First-principles data

Rb₂O (R3̄m, rhombohedral), neutral H interstitial, 24-atom cell | optB88-vdW (remark: doubtful: the moment doesn't fit the electron count, so bands are partly filled on this k-mesh) | total spin moment per cell: 0.558 Bohr magnetons | maximum local spin moment: 0.006 Bohr magnetons
MgTa₂O₆ (P4₂/mnm, tetragonal), Ca dopant on a Ta site, 1 in 8 | DFT (PBEsol) (remark: doubtful: the moment doesn't fit the electron count, so bands are partly filled on this k-mesh) | total spin moment per cell: 1.891 Bohr magnetons | maximum local spin moment: 0.479 Bohr magnetons
Cd₂Zn₂SSe₃ (Amm2, orthorhombic), neutral Cd monovacancy, 32-atom cell | r2SCAN+rVV10 (remark: doubtful: the moment doesn't fit the electron count, so bands are partly filled on this k-mesh) | total spin moment per cell: 0.866 Bohr magnetons | maximum local spin moment: 0.209 Bohr magnetons
cubic perovskite SrSiO₃, Rh dopant on a Si site, 1 in 8 | DFT-LDA | total spin moment per cell: 1 Bohr magnetons | maximum local spin moment: 0.368 Bohr magnetons
Y₂MnSe₄ (I4₁/amd, tetragonal), Ga dopant on a Mn site, 1 in 4 | DFT (PBEsol) (remark: doubtful: the moment doesn't fit the electron count, so bands are partly filled on this k-mesh) | total spin moment per cell: 14.89 Bohr magnetons | maximum local spin moment: 4.251 Bohr magnetons
Sc₄ZnN₃ (P6₃/mmc, hexagonal), Fe dopant on a Zn site, 16.7% Fe | HSE06 hybrid DFT | total spin moment per cell: 1.529 Bohr magnetons | maximum local spin moment: 2.979 Bohr magnetons
Li4OsH6 (R-3c), Co substituting for Os, 1 in 4 | r2SCAN+rVV10 | total spin moment per cell: 1 Bohr magnetons | maximum local spin moment: 0.637 Bohr magnetons
Mn₂CoAl (F4̄3m, cubic), Ge dopant on a Mn site (next to 4 Co and 4 Mn), 1 in 16 | DFT (PBEsol) (remark: doubtful) | total spin moment per cell: 13.03 Bohr magnetons | maximum local spin moment: 2.392 Bohr magnetons
LiAgCl₂ (I4̄2d, tetragonal), Se dopant on a Cl site, 1 in 16 | DFT-LDA | total spin moment per cell: 1 Bohr magnetons | maximum local spin moment: 0.353 Bohr magnetons
CuFeI₄ (C2, monoclinic), Cd dopant on a Fe site, 1 in 6 | DFT-LDA | total spin moment per cell: 4.006 Bohr magnetons | maximum local spin moment: 3.607 Bohr magnetons
zinc-blende CdTe, Nb dopant on a Cd site, 25% Nb | MS0 | total spin moment per cell: 2.969 Bohr magnetons | maximum local spin moment: 1.820 Bohr magnetons
Cs₂CrHg₂Br₄ (I4/mmm, tetragonal), Cd dopant on a Hg site, 1 in 8 | DFT (PBEsol) | total spin moment per cell: 16 Bohr magnetons | maximum local spin moment: 3.470 Bohr magnetons
Cs₄CdZnPb₂ (C2/m, monoclinic), Au dopant on a Cd site, 1 in 4 | r2SCAN meta-GGA | total spin moment per cell: 1 Bohr magnetons | maximum local spin moment: 0.088 Bohr magnetons
wolframite-type InVO₄ (P2/c, monoclinic), H dopant on an O site (4-fold site), 1 in 32 | r2SCAN meta-GGA | total spin moment per cell: 1 Bohr magnetons | maximum local spin moment: 0.699 Bohr magnetons
In₅GaTeSe₅ (P3m1, trigonal), Cd dopant on a Ga site, 1 in 4 | r2SCAN+rVV10 | total spin moment per cell: 0.987 Bohr magnetons | maximum local spin moment: 0.087 Bohr magnetons
GdTaO4 (P2/c), C substituting for O (3-fold site), 12.5% C | optB88-vdW+U+SOC | total spin moment per cell: 15.9 Bohr magnetons | maximum local spin moment: 6.837 Bohr magnetons | magnitude of the largest atomic orbital magnetic moment: 0.008 Bohr magnetons
HfVBr₆ (P3̄1m, trigonal), Se dopant on a Br site, 1 in 18 | r2SCAN+D3(BJ) | total spin moment per cell: 8 Bohr magnetons | maximum local spin moment: 2.550 Bohr magnetons
Ruddlesden-Popper Ba₂ZrO₄, Ag dopant on a Zr site, 1 in 5 | DFT (PBEsol) | total spin moment per cell: 1 Bohr magnetons | maximum local spin moment: 0.343 Bohr magnetons
Ga₄NPAs₂ (P4̄m2, tetragonal), neutral interstitial N, 32-atom cell | DFT (PBEsol) | total spin moment per cell: 0.926 Bohr magnetons | maximum local spin moment: 0.184 Bohr magnetons
InNbO₄ (P2/c, monoclinic), Er dopant on a Nb site, 1 in 4 | r2SCAN meta-GGA | total spin moment per cell: 5 Bohr magnetons | maximum local spin moment: 3.138 Bohr magnetons
stannite Cu₂HgSiTe₄, Sn dopant on a Hg site, 1 in 4 | r2SCAN+rVV10 (remark: doubtful) | total spin moment per cell: 0.222 Bohr magnetons | maximum local spin moment: 0.029 Bohr magnetons
M'-type LuTaO₄, Te dopant on a Lu site, 1 in 4 | AM05+SOC (remark: doubtful: the moment doesn't fit the electron count, so bands are partly filled on this k-mesh) | total spin moment per cell: 0.759 Bohr magnetons | maximum local spin moment: 0.233 Bohr magnetons | magnitude of the largest atomic orbital magnetic moment: 0.027 Bohr magnetons
Rb₂Mn₃S₄ (C2/m, monoclinic), neutral interstitial Rb, 36-atom cell | r2SCAN meta-GGA (remark: not the ground state) | total spin moment per cell: 59 Bohr magnetons | maximum local spin moment: 4.326 Bohr magnetons
BaMgS2O8 (R-3), V substituting for S, 25% V | r2SCAN meta-GGA | total spin moment per cell: 1 Bohr magnetons | maximum local spin moment: 0.309 Bohr magnetons